DFT results

| compound | space group | case | method | computed band gap E_g [eV] |
|---|---|---|---|---|
| HfSSe | P63mc | +1.5% uniaxial strain along [1-100], other dimensions held | HSE06 | 1.66 |
| IrCo₂Pt₂ | P4/n, tetragonal | - | BEEF-vdW | 0.00 |